First-principles data

Q: What does r²SCAN+U give for hollandite-type Cr4KO8?
A: The mean atoms-in-molecules (AIM) charge on K is 0.88 e, the mean atoms-in-molecules (AIM) charge on Cr is 2.02 e and the mean atoms-in-molecules (AIM) charge on O is -1.12 e.

Task: estimate the r2SCAN result for CdZnO2 in Pmn21.
Answer: B_0 123 GPa

Q: What does r2SCAN give for TaWFe4 intermetallic in No. 216?
A: The magnetization is 1.42 T and the Fermi-level spin polarization is -15 %.

Q: What does HSE06 give for C8H5BrN4 in No. 14?
A: The calculated energy gap is 3.97 eV.

Q: What does r2SCAN give for rubidium strontium zinc oxide (Rb2SrZn2O4) in No. 12?
A: The effective mass of electrons is 0.37 mₑ.

Task: estimate the r²SCAN+U+rVV10 result for chromium vanadium iodide (CrVI4) in No. 2.
Answer: Cr spin moment magnitude (with SOC) 3.75 Bohr magnetons and V spin moment magnitude (with SOC) 2.68 Bohr magnetons

Task: estimate the r2SCAN result for thallium cadmium uranium oxide (Tl4CdU3O12) in No. 229.
Answer: 6d orbital population per U atom (occupied states) 1.8, barycentre of the filled part of the U 6d band referenced to the valence band edge E_v -3.80 eV, 5f orbital population per U atom (occupied states) 2.5, barycentre of the filled part of the U 5f band referenced to the valence band edge E_v -2.14 eV, 2p orbital population per O atom (occupied states) 4.6 and barycentre of the filled part of the O 2p band referenced to the valence band edge E_v -2.31 eV

Q: What does r2SCAN give for FePt2Cu3 intermetallic in No. 70?
A: The enthalpy of formation is -0.17 eV per atom.

Task: estimate the r2SCAN result for ordered Ba0.25Sr0.75Au in No. 229.
Answer: elastic shear modulus 18.2 GPa, modulus of elasticity in tension 47.6 GPa, negative ratio of transverse to axial strain 0.31, mass density 8.62 g/cm³, incompressibility K 41.7 GPa and universal anisotropy 0.04

Task: estimate the r²SCAN + SOC result for calcium chromium oxide (CaCrO4) in No. 63.
Answer: valence-band spin-splitting energy 0.00 meV, valence-band linear Rashba/Dresselhaus spin-splitting coefficient 0.00 eV Å, spin-splitting energy ΔE (CB) 0.00 meV and conduction-band spin-splitting constant α 0.00 eV Å

Task: estimate the r2SCAN result for NbFe2Ru intermetallic in No. 216.
Answer: shortest Fe–Fe bond length 2.62 Å, minimum iron–ruthenium bond distance d_min 2.62 Å and minimum niobium–iron bond distance d_min 2.62 Å

Q: What does r²SCAN+U give for Ru3MnCu3CaO12 in No. 148?
A: The N(E_F) is 0.33 per eV per atom.

Q: What does r²SCAN+rVV10 give for KCuThSe3 in Cmcm?
A: The barycentre of the filled part of the Th 5f band referenced to the valence band edge E_v is -1.34 eV, the 4p orbital population per Se atom (occupied states) is 4.7 and the barycentre of the filled part of the Se 4p band referenced to the valence band edge E_v is -2.28 eV.

Q: What does r2SCAN give for strontium nickel aluminum germanide (Sr2Ni4AlGe3) in No. 115?
A: The V_zz at the Sr nucleus is 1.64 ×10²¹ V/m², the asymmetry parameter of the electric field gradient at Sr is 0.60, the abs(C_Q) for Sr is 12.1 MHz, the max. NQR freq. (Sr) is 1.96 MHz, the V_zz at the Al nucleus is -1.38 ×10²¹ V/m² and the asymmetry parameter of the electric field gradient at Al is 0.00.

Q: What does r²SCAN shifted to the HSE06 gap give for LiPtF5 in C2/c?
A: The index of refraction for 589 nm light polarized perpendicular to the bc-plane is 1.66, the index of refraction for b-polarized light (589 nm) is 1.67 and the index of refraction for c-polarized light (589 nm) is 1.83.

Task: estimate the r2SCAN result for potassium lithium ruthenium fluoride (KLiRuF6) in No. 149.
Answer: hole eff. mass (ab plane) 39 mₑ